Relaxed structures from a DFT study of a Si vacancy near the interface of SiO2 on 4H-SiC(1-100)

They can include metastable forms and reference structures, such as a clean host or a free molecule. Learned potentials proposed many of the starting structures, and made any amorphous part.

A periodic cell (C80H4O69Si111, charge -1, net moment 1 μB), relaxed in HSE06:
264
Lattice="12.3112 0 0 0 10.0772 0 -0.1149 0.7693 25.09" pbc="T T T"
Si 7.63 5.167 0.198
Si 4.533 5.281 0.184
C 7.771 7.072 0.204
C 1.497 7.186 0.25
C 4.614 7.194 0.161
H 3.042 10.027 0.177
Si 1.484 5.296 0.328
Si 10.754 5.147 0.368
C 10.748 7.038 0.377
Si 6.102 2.692 1.145
Si 3.033 2.787 1.13
C 9.157 4.542 1.138
C 6.079 4.578 1.057
Si 3.064 7.763 1.141
Si 6.173 7.771 1.061
Si 12.3 2.65 1.169
Si 9.19 2.697 1.237
C -0.005 4.537 1.184
C 3.04 4.68 1.191
Si 9.22 7.757 1.209
Si 12.286 7.761 1.195
C 3.05 9.632 1.201
C 12.24 9.639 1.202
C 6.174 9.655 1.163
C 9.197 9.653 1.188
Si 1.506 0.195 2.048
Si 4.6 0.204 2.025
C 1.535 2.088 2.033
C 4.556 2.103 2.005
Si 7.668 0.19 2.095
Si 10.728 0.187 2.103
C 7.637 2.087 2.07
C 10.748 2.081 2.076
Si 6.114 5.218 2.88
Si 9.183 5.213 2.925
C 3.059 7.139 2.923
C 6.154 7.117 2.854
C 12.29 7.102 2.948
Si 12.287 5.202 2.958
Si 3.05 5.252 2.956
C 9.212 7.108 2.954
Si 1.517 2.708 3.819
Si 4.575 2.71 3.8
Si 7.654 2.707 3.832
Si 10.745 2.705 3.839
C 1.516 4.598 3.843
C 4.59 4.601 3.805
C 7.646 4.595 3.801
C 10.73 4.592 3.818
Si 1.517 7.748 3.832
Si 7.666 7.736 3.816
Si 10.751 7.733 3.844
Si 4.609 7.753 3.788
C 1.505 9.636 3.818
C 4.603 9.641 3.797
C 7.668 9.624 3.841
C 10.739 9.622 3.851
Si 3.056 0.184 4.691
Si 6.127 0.187 4.71
Si 9.201 0.183 4.726
Si 12.284 0.185 4.718
C 3.049 2.08 4.693
C 6.115 2.081 4.688
C 9.201 2.08 4.71
C 12.285 2.083 4.705
Si 1.507 5.227 5.622
Si 4.59 5.227 5.586
Si 7.658 5.227 5.588
Si 10.737 5.226 5.601
C 1.513 7.121 5.608
C 4.6 7.123 5.568
C 7.667 7.118 5.586
C 10.747 7.116 5.609
Si 3.043 2.703 6.469
Si 6.124 2.703 6.461
Si 9.207 2.705 6.488
Si 12.276 2.709 6.484
C 3.054 4.593 6.488
C 6.12 4.591 6.461
C 9.202 4.593 6.474
C 12.268 4.596 6.492
Si -0.03 7.743 6.51
Si 3.06 7.743 6.486
Si 6.134 7.745 6.475
Si 9.207 7.745 6.492
C -0.031 9.632 6.481
C 3.056 9.631 6.454
C 6.132 9.633 6.475
C 9.204 9.634 6.479
C 1.497 2.08 7.345
C 4.587 2.077 7.321
C 7.663 2.08 7.347
C 10.747 2.091 7.382
Si 1.504 10.266 7.353
Si 4.587 10.258 7.355
Si 7.673 10.263 7.371
Si 10.753 10.276 7.37
Si 6.119 5.225 8.234
C 6.143 7.117 8.239
Si 3.057 5.219 8.279
Si 9.201 5.228 8.258
Si 12.259 5.221 8.284
C 3.068 7.105 8.261
C 9.201 7.112 8.256
C 12.272 7.111 8.283
C 1.664 9.551 9.034
Si 1.492 2.687 9.121
Si 4.59 2.701 9.079
Si 7.661 2.706 9.121
C 1.495 4.592 9.139
C 7.651 4.593 9.089
Si 4.618 7.734 9.141
Si 7.676 7.752 9.147
C 4.603 9.618 9.116
C 7.676 9.637 9.138
C 10.584 9.566 9.052
Si 10.74 2.709 9.179
C 4.608 4.589 9.161
C 10.715 4.613 9.2
Si 1.505 7.725 9.164
Si 10.735 7.731 9.19
C 3.053 2.043 9.906
C 6.107 2.069 9.949
C 9.189 2.084 10.015
Si 3.054 10.226 10.022
Si 6.128 10.264 9.987
C -0.022 2.3 10.102
Si 9.222 10.284 10.062
Si 7.648 5.239 10.836
Si 1.472 5.237 10.918
C 1.51 7.125 10.936
C 4.663 7.114 10.923
C 7.68 7.138 10.927
Si 4.642 5.222 10.974
Si 10.72 5.263 11.02
C 10.713 7.155 10.989
Si 3.023 2.696 11.604
Si 6.063 2.675 11.703
C 3.03 4.586 11.732
C 6.138 9.682 11.75
Si 9.214 2.688 11.79
C 6.204 4.55 11.841
C 9.116 4.567 11.773
Si 3.099 7.701 11.766
Si -0.037 7.817 11.83
Si 6.174 7.809 11.819
C 3.071 9.568 11.788
C 9.223 9.704 11.837
Si -0.018 2.736 11.928
C -0.049 4.642 11.927
Si 9.182 7.832 11.861
C -0.018 9.594 12.07
C 1.613 2.053 12.649
C 4.511 2.093 12.579
C 7.6 2.125 12.623
Si 4.584 10.277 12.638
C 10.727 2.097 12.715
Si 1.543 10.222 12.691
Si 7.652 10.335 12.658
Si 10.79 10.297 12.801
O 8.687 4.946 13.128
O 3.28 6.922 13.218
O 12.201 7.064 13.305
Si 2.979 5.334 13.434
O 6.388 7.504 13.448
Si 7.149 4.447 13.498
O 8.971 7.571 13.493
Si 0.075 5.491 13.604
H 10.65 2.5 13.733
O 2.118 2.558 13.923
O 7.308 2.839 13.862
H 4.654 9.828 14.041
Si 3.753 2.783 14.107
O 1.56 5.248 14.187
O 7.593 9.73 14.174
O 3.998 4.408 14.313
Si 7.66 8.107 14.314
O 1.887 9.812 14.251
O 10.698 9.927 14.429
O 6.628 5.12 14.839
O 11.395 5.053 14.81
O 4.183 2.091 15.48
Si 1.788 9.047 15.65
O 2.793 7.761 15.756
O 7.671 7.831 15.913
O 0.246 8.592 15.886
Si 11.171 9.443 15.889
Si 11.34 4.662 16.369
Si 6.103 5.166 16.358
O 11.025 3.078 16.471
O 5.081 6.422 16.461
O 9.989 8.647 16.638
Si 3.991 7.541 16.828
O 2.281 10.09 16.809
O 11.499 0.595 16.879
Si 4.197 2.841 16.908
O 5.478 3.797 16.95
O 2.953 3.85 17.118
O 10.131 5.427 17.103
O 4.638 9.033 17.1
O 0.446 4.915 17.153
O 7.427 5.256 17.232
Si 8.522 8.343 17.228
Si 11.697 2.028 17.497
O 0.935 2.415 17.739
Si 3.609 10.155 17.733
Si 1.529 3.916 17.849
O 4.201 1.577 17.928
Si 8.791 5.521 17.998
O 7.794 9.628 17.966
O 3.267 7.121 18.224
O 8.663 7.126 18.33
O 11.036 2.176 18.958
O 8.859 4.362 19.152
O 3.244 9.611 19.219
O 1.8 4.326 19.389
Si 8.017 10.201 19.498
Si 3.353 8.027 19.561
O 9.587 9.803 19.647
O 7.881 1.785 19.787
O 4.822 7.753 20.165
Si 8.543 3.252 20.317
O 11.708 8.189 20.363
O 2.092 7.637 20.468
O 7.008 9.316 20.469
Si 11.27 2.186 20.554
Si 10.675 9.392 20.761
Si 1.202 4.353 20.884
O 11.524 0.667 21.067
O 9.886 2.806 21.111
O 0.18 3.112 21.051
O 0.405 5.762 21.061
Si 0.626 7.369 21.074
Si 6.111 8.071 21.075
O 6.939 6.686 21.261
O 7.769 4.186 21.439
O 2.432 4.158 21.955
O 9.688 8.969 21.959
Si 7.8 5.648 22.173
O 9.241 6.422 22.363
O 5.489 8.358 22.533
O 0.638 7.908 22.583
Si 9.38 7.886 23.082
O 2.94 8.983 23.137
Si 2.742 4.517 23.503
Si 4.479 8.938 23.626
O 7.317 5.469 23.723
Si 1.412 8.8 23.662
O 0.767 10.307 23.7
O 4.974 10.501 23.747
O 4.091 5.426 23.763
O 7.652 0.904 23.872
O 10.496 0.872 23.908
O 1.458 5.428 23.919
O 8.007 8.235 23.92
H 10.69 5.507 24.045
O 10.651 8.113 24.063
Si 11.984 1.039 24.581
Si 6.178 1.121 24.567
Si 9.073 1.209 24.618
O 2.86 3.27 24.572
O -0.091 2.656 24.779
O 5.965 2.727 24.755
O 9.084 2.829 24.825

A periodic cell (C80H4O69Si111, charge -2, net moment 2 μB), relaxed in HSE06:
264
Lattice="12.3112 0 0 0 10.0772 0 -0.1149 0.7693 25.09" pbc="T T T"
Si 7.634 5.168 0.201
Si 4.536 5.283 0.186
C 7.775 7.073 0.203
C 1.5 7.188 0.249
C 4.617 7.197 0.16
H 3.046 10.029 0.173
Si 1.487 5.298 0.33
Si 10.757 5.148 0.371
C 10.752 7.039 0.376
Si 6.106 2.693 1.145
Si 3.036 2.788 1.131
C 9.16 4.543 1.137
C 6.082 4.579 1.055
Si 3.067 7.766 1.145
Si 6.177 7.773 1.064
Si 9.194 2.697 1.237
Si 12.304 2.651 1.17
C -0.002 4.538 1.182
C 3.043 4.682 1.188
Si 9.223 7.758 1.21
Si 12.289 7.763 1.198
C 3.054 9.634 1.197
C 12.243 9.641 1.199
C 6.179 9.656 1.158
C 9.201 9.655 1.185
Si 1.51 0.196 2.049
Si 4.604 0.205 2.025
C 1.538 2.09 2.029
C 4.561 2.104 2
Si 7.672 0.191 2.096
Si 10.731 0.188 2.105
C 7.64 2.088 2.067
C 10.751 2.083 2.072
Si 6.117 5.22 2.883
Si 9.187 5.214 2.928
C 3.062 7.141 2.92
C 6.157 7.118 2.851
C 12.293 7.104 2.946
Si 12.29 5.204 2.961
Si 3.052 5.254 2.958
C 9.214 7.11 2.951
Si 1.521 2.708 3.821
Si 4.578 2.712 3.801
Si 7.657 2.708 3.833
Si 10.749 2.705 3.84
C 1.519 4.599 3.84
C 4.593 4.603 3.802
C 7.648 4.596 3.799
C 10.733 4.593 3.815
Si 7.67 7.738 3.82
Si 10.754 7.735 3.848
Si 1.52 7.751 3.836
Si 4.612 7.756 3.791
C 1.509 9.638 3.812
C 4.608 9.644 3.79
C 7.672 9.626 3.838
C 10.742 9.623 3.846
Si -0.023 0.185 4.724
Si 3.06 0.184 4.693
Si 6.13 0.187 4.712
Si 9.206 0.183 4.73
C 3.053 2.082 4.686
C 6.118 2.082 4.684
C 9.204 2.081 4.705
C 12.288 2.084 4.699
Si 1.509 5.23 5.624
Si 4.59 5.231 5.588
Si 7.661 5.229 5.591
Si 10.74 5.228 5.604
C 1.515 7.123 5.604
C 4.602 7.125 5.566
C 7.67 7.12 5.584
C 10.748 7.117 5.606
C 3.058 9.636 6.44
Si -0.029 2.706 6.485
Si 3.042 2.703 6.469
Si 6.125 2.703 6.462
Si 9.213 2.704 6.49
C 3.057 4.595 6.483
C 6.122 4.593 6.457
C 9.204 4.594 6.471
C 12.27 4.596 6.488
Si -0.028 7.749 6.514
Si 6.135 7.748 6.477
Si 3.06 7.752 6.492
Si 9.211 7.75 6.496
C -0.026 9.632 6.473
C 6.135 9.635 6.473
C 9.211 9.637 6.477
C 1.503 2.079 7.333
C 4.59 2.077 7.314
C 7.666 2.081 7.343
C 10.75 2.09 7.375
Si 1.507 10.253 7.387
Si 4.581 10.255 7.354
Si 7.68 10.262 7.372
Si 10.767 10.269 7.389
Si 6.119 5.229 8.234
C 6.142 7.12 8.238
Si 3.054 5.231 8.278
Si 9.205 5.233 8.259
Si 12.263 5.229 8.284
C 3.062 7.109 8.261
C 9.204 7.114 8.257
C 12.271 7.114 8.278
Si 1.488 2.679 9.111
Si 4.586 2.7 9.075
Si 7.664 2.705 9.12
C 1.497 4.593 9.13
C 7.652 4.594 9.084
Si 4.61 7.741 9.136
Si 7.678 7.757 9.145
C 1.584 9.598 9.054
C 4.598 9.622 9.115
C 7.681 9.641 9.139
C 10.617 9.58 9.068
Si 10.747 2.708 9.174
C 4.608 4.591 9.155
C 10.715 4.615 9.194
Si 1.492 7.79 9.161
Si 10.744 7.753 9.191
C 3.053 2.044 9.893
C 6.107 2.07 9.943
C 9.192 2.085 10.01
Si 3.002 10.216 9.987
Si 6.123 10.261 9.978
C -0.019 2.294 10.083
Si 9.244 10.281 10.058
Si 7.647 5.24 10.831
Si 1.467 5.245 10.904
C 1.495 7.133 10.935
C 4.655 7.115 10.92
C 7.676 7.138 10.925
Si 4.635 5.223 10.967
Si 10.72 5.266 11.013
C 10.71 7.156 10.99
Si 3.015 2.69 11.588
Si 6.058 2.673 11.695
C 3.025 4.584 11.724
C 6.131 9.682 11.742
Si 9.214 2.684 11.784
C 6.2 4.55 11.835
C 9.114 4.566 11.767
Si 3.083 7.705 11.758
Si 6.166 7.81 11.811
C 3.054 9.568 11.777
C 9.218 9.706 11.842
Si -0.022 2.718 11.905
C -0.05 4.627 11.912
Si -0.048 7.823 11.857
Si 9.183 7.836 11.857
C -0.037 9.57 12.165
C 1.607 2.046 12.636
C 4.505 2.091 12.57
C 7.594 2.125 12.618
Si 4.568 10.273 12.618
Si 7.644 10.334 12.649
C 10.724 2.096 12.712
Si 1.527 10.211 12.699
Si 10.785 10.292 12.832
O 8.684 4.947 13.124
O 3.272 6.919 13.214
O 12.173 7.025 13.314
Si 2.972 5.33 13.423
O 6.381 7.502 13.444
Si 7.145 4.447 13.486
O 8.966 7.573 13.494
Si 0.071 5.458 13.59
H 10.657 2.521 13.72
O 2.108 2.565 13.91
O 7.304 2.84 13.859
H 4.653 9.829 14.023
Si 3.743 2.781 14.09
O 1.557 5.236 14.185
O 7.576 9.731 14.171
O 3.992 4.405 14.31
Si 7.653 8.11 14.303
O 1.942 9.85 14.268
O 10.628 9.982 14.482
O 11.395 5.002 14.801
O 6.628 5.12 14.834
O 4.161 2.088 15.472
Si 1.788 9.063 15.641
O 2.779 7.764 15.761
O 7.669 7.831 15.908
O 0.24 8.619 15.858
Si 11.154 9.452 15.899
Si 6.092 5.163 16.344
Si 11.328 4.636 16.359
O 11.014 3.052 16.484
O 5.074 6.422 16.458
O 9.999 8.62 16.659
Si 3.983 7.542 16.82
O 2.268 10.081 16.834
O 11.485 0.569 16.939
Si 4.183 2.84 16.894
O 5.462 3.797 16.939
O 2.94 3.847 17.123
O 10.114 5.405 17.087
O 4.634 9.033 17.098
O 0.426 4.898 17.159
O 7.408 5.245 17.237
Si 8.522 8.33 17.222
Si 11.689 2.015 17.516
Si 3.608 10.156 17.734
O 0.929 2.403 17.753
O 4.198 1.579 17.922
Si 1.516 3.908 17.852
Si 8.779 5.508 17.987
O 7.798 9.618 17.968
O 3.269 7.123 18.224
O 8.654 7.112 18.328
O 11.033 2.194 18.978
O 8.854 4.354 19.149
O 3.261 9.614 19.229
O 1.787 4.321 19.392
Si 8.019 10.196 19.495
Si 3.359 8.028 19.559
O 9.591 9.807 19.649
O 7.88 1.78 19.788
O 4.826 7.744 20.165
Si 8.54 3.249 20.318
O 11.715 8.197 20.363
O 2.097 7.641 20.467
O 7.01 9.313 20.47
Si 11.265 2.193 20.571
Si 10.678 9.396 20.763
Si 1.199 4.358 20.891
O 11.524 0.672 21.074
O 9.877 2.806 21.125
O 0.172 3.122 21.074
O 0.406 5.77 21.062
Si 0.631 7.375 21.075
Si 6.112 8.069 21.077
O 6.94 6.684 21.262
O 7.764 4.186 21.437
O 2.435 4.165 21.955
O 9.689 8.965 21.956
Si 7.801 5.647 22.175
O 9.243 6.421 22.356
O 5.489 8.359 22.532
O 0.643 7.916 22.582
Si 9.382 7.884 23.081
O 2.944 8.988 23.135
Si 2.745 4.523 23.505
Si 4.482 8.94 23.63
O 7.323 5.47 23.723
Si 1.417 8.804 23.667
O 0.77 10.311 23.697
O 4.981 10.502 23.741
O 4.095 5.431 23.76
O 7.658 0.905 23.868
O 10.5 0.875 23.905
O 1.461 5.434 23.916
O 8.009 8.231 23.915
H 10.693 5.507 24.048
O 10.653 8.112 24.06
Si 11.987 1.042 24.583
Si 6.184 1.122 24.567
Si 9.077 1.21 24.619
O 2.863 3.274 24.568
O -0.089 2.658 24.775
O 5.97 2.729 24.751
O 9.087 2.83 24.823

A periodic cell (C80H4O69Si111, charge -3, net moment 1 μB), relaxed in HSE06:
264
Lattice="12.3112 0 0 0 10.0772 0 -0.1149 0.7693 25.09" pbc="T T T"
Si 7.634 5.166 0.206
Si 4.535 5.282 0.19
C 7.775 7.071 0.204
C 4.616 7.196 0.16
H 3.04 10.028 0.174
Si 1.485 5.296 0.335
C 1.498 7.187 0.251
Si 10.756 5.146 0.377
C 10.751 7.037 0.379
Si 6.104 2.69 1.146
Si 3.034 2.785 1.135
C 9.159 4.54 1.138
C 6.081 4.577 1.053
Si 6.176 7.771 1.068
Si 12.302 2.648 1.175
Si 9.193 2.695 1.241
C -0.003 4.536 1.184
C 3.042 4.68 1.189
Si 3.065 7.765 1.151
Si 9.223 7.757 1.216
Si 12.287 7.761 1.206
C 3.051 9.632 1.197
C 12.241 9.639 1.202
C 6.177 9.654 1.155
C 9.2 9.653 1.185
Si 4.602 0.202 2.028
C 1.537 2.087 2.03
C 4.559 2.102 1.998
Si 1.508 0.194 2.058
Si 7.669 0.189 2.099
Si 10.731 0.186 2.114
C 7.638 2.086 2.065
C 10.75 2.081 2.074
C 6.156 7.115 2.849
Si 6.116 5.218 2.888
Si 9.186 5.213 2.935
C 3.06 7.138 2.921
C 12.292 7.101 2.948
Si 12.289 5.202 2.968
Si 3.05 5.252 2.964
C 9.214 7.108 2.951
Si 1.518 2.705 3.829
Si 4.576 2.708 3.806
Si 7.657 2.704 3.837
Si 10.747 2.702 3.848
C 1.517 4.596 3.841
C 4.592 4.6 3.801
C 7.647 4.593 3.798
C 10.732 4.591 3.816
Si 1.518 7.749 3.845
Si 7.668 7.737 3.825
Si 4.61 7.754 3.796
C 1.505 9.636 3.815
C 4.607 9.641 3.786
C 7.668 9.624 3.832
C 10.741 9.621 3.849
Si 10.753 7.734 3.858
Si 3.059 0.179 4.7
Si 6.128 0.183 4.715
Si 9.203 0.178 4.737
Si 12.285 0.18 4.745
C 3.052 2.078 4.685
C 6.116 2.079 4.682
C 9.201 2.078 4.703
C 12.286 2.081 4.702
Si 1.506 5.228 5.632
Si 4.589 5.228 5.593
Si 7.662 5.228 5.596
Si 10.74 5.228 5.612
C 1.514 7.12 5.606
C 4.601 7.122 5.564
C 7.668 7.116 5.582
C 10.748 7.115 5.609
C 3.059 9.634 6.436
Si 3.039 2.697 6.474
Si 6.125 2.699 6.466
Si 9.215 2.699 6.495
Si 12.277 2.699 6.497
C 3.057 4.589 6.481
C 6.121 4.588 6.456
C 9.202 4.589 6.469
C 12.269 4.594 6.491
Si 6.135 7.747 6.479
Si -0.03 7.754 6.527
Si 3.058 7.752 6.498
Si 9.21 7.754 6.505
C -0.03 9.631 6.487
C 6.133 9.632 6.47
C 9.206 9.636 6.466
C 1.502 2.074 7.335
C 4.589 2.074 7.313
C 7.664 2.077 7.34
C 10.745 2.085 7.375
Si 1.508 10.24 7.417
Si 4.58 10.248 7.358
Si 10.754 10.247 7.446
Si 7.682 10.254 7.377
Si 6.12 5.228 8.235
C 6.143 7.116 8.236
Si 3.054 5.23 8.28
Si 9.206 5.239 8.26
Si 12.259 5.241 8.29
C 3.066 7.101 8.26
C 9.205 7.108 8.256
C 12.272 7.123 8.284
Si 1.491 2.672 9.113
Si 4.588 2.697 9.076
Si 7.667 2.701 9.12
C 1.497 4.591 9.13
C 7.651 4.59 9.082
Si 4.611 7.743 9.131
Si 7.684 7.763 9.139
C 1.608 9.602 9.068
C 4.61 9.621 9.117
C 7.666 9.642 9.141
C 10.652 9.616 9.101
Si 10.743 2.695 9.173
C 4.609 4.588 9.153
C 10.715 4.611 9.193
Si 1.498 7.816 9.16
Si 10.741 7.827 9.187
C 3.058 2.041 9.892
C 6.108 2.068 9.941
C 9.187 2.08 10.005
Si 3.009 10.203 9.973
Si 6.128 10.256 9.971
Si 9.27 10.259 10.018
C -0.019 2.312 10.089
Si 7.651 5.242 10.825
Si 1.469 5.25 10.9
C 1.501 7.135 10.935
C 4.658 7.114 10.918
C 7.679 7.139 10.923
Si 4.638 5.224 10.963
Si 10.72 5.276 11.004
C 10.712 7.163 10.987
Si 3.017 2.688 11.582
Si 6.061 2.671 11.688
C 3.028 4.582 11.723
C 6.135 9.682 11.741
Si 9.214 2.681 11.769
C 6.202 4.549 11.833
C 9.117 4.565 11.762
Si 3.086 7.707 11.756
Si -0.046 7.829 11.848
Si 6.17 7.811 11.804
Si 9.191 7.841 11.848
C 3.064 9.568 11.78
C 9.22 9.707 11.834
Si -0.021 2.724 11.906
C -0.049 4.632 11.911
C -0.026 9.57 12.189
C 1.61 2.049 12.635
C 4.509 2.092 12.569
C 7.597 2.124 12.613
Si 4.575 10.271 12.615
Si 7.653 10.332 12.636
C 10.723 2.098 12.707
Si 1.537 10.214 12.693
Si 10.784 10.293 12.814
O 8.688 4.944 13.123
O 3.279 6.918 13.217
O 12.179 7.031 13.314
Si 2.975 5.33 13.417
O 6.382 7.503 13.444
Si 7.149 4.443 13.476
O 8.969 7.572 13.493
Si 0.076 5.465 13.58
H 10.648 2.519 13.716
O 2.111 2.568 13.912
O 7.308 2.839 13.858
H 4.666 9.837 14.024
Si 3.746 2.783 14.082
O 1.56 5.238 14.185
O 7.578 9.735 14.167
O 3.993 4.407 14.315
Si 7.656 8.115 14.291
O 1.963 9.866 14.273
O 10.62 9.993 14.48
O 11.402 5.011 14.802
O 6.634 5.116 14.831
O 4.161 2.091 15.471
Si 1.791 9.072 15.634
O 2.778 7.768 15.764
O 7.673 7.836 15.903
O 0.243 8.631 15.854
Si 11.154 9.46 15.887
Si 6.094 5.164 16.334
Si 11.332 4.642 16.354
O 11.017 3.058 16.486
O 5.076 6.425 16.458
O 10.006 8.625 16.662
Si 3.986 7.545 16.815
O 2.267 10.08 16.842
O 11.484 0.572 16.941
Si 4.185 2.843 16.887
O 5.463 3.801 16.941
O 2.942 3.851 17.13
O 10.118 5.408 17.089
O 4.638 9.035 17.099
O 0.426 4.902 17.167
O 7.407 5.247 17.236
Si 8.525 8.334 17.212
Si 11.691 2.018 17.512
Si 3.611 10.159 17.731
O 0.93 2.406 17.756
O 4.201 1.583 17.921
Si 1.518 3.91 17.852
Si 8.779 5.513 17.981
O 7.802 9.62 17.968
O 3.273 7.126 18.223
O 8.655 7.116 18.323
O 11.035 2.198 18.977
O 8.853 4.358 19.147
O 3.271 9.619 19.23
O 1.789 4.322 19.395
Si 8.021 10.197 19.494
Si 3.365 8.032 19.556
O 9.593 9.812 19.654
O 7.881 1.783 19.786
O 4.831 7.745 20.162
Si 8.54 3.253 20.315
O 11.72 8.203 20.362
O 2.102 7.645 20.465
O 7.012 9.316 20.471
Si 11.266 2.197 20.569
Si 10.681 9.399 20.765
Si 1.201 4.362 20.893
O 11.525 0.676 21.074
O 9.877 2.81 21.122
O 0.171 3.127 21.074
O 0.409 5.775 21.06
Si 0.637 7.381 21.075
Si 6.114 8.071 21.079
O 6.942 6.686 21.263
O 7.764 4.189 21.434
O 2.434 4.167 21.958
O 9.694 8.963 21.957
Si 7.803 5.649 22.177
O 9.246 6.423 22.351
O 5.484 8.358 22.53
O 0.647 7.92 22.581
Si 9.385 7.882 23.084
O 2.943 8.991 23.137
Si 2.743 4.525 23.512
Si 4.481 8.94 23.635
O 7.326 5.47 23.723
Si 1.416 8.805 23.674
O 0.767 10.311 23.697
O 4.984 10.502 23.735
O 4.094 5.432 23.76
O 7.659 0.905 23.867
O 10.499 0.874 23.905
O 1.459 5.437 23.916
O 8.009 8.226 23.912
H 10.691 5.51 24.052
O 10.656 8.11 24.061
Si 11.985 1.04 24.59
Si 6.185 1.12 24.569
Si 9.077 1.209 24.624
O 2.86 3.273 24.568
O 5.969 2.728 24.748
O -0.09 2.657 24.776
O 9.087 2.829 24.823
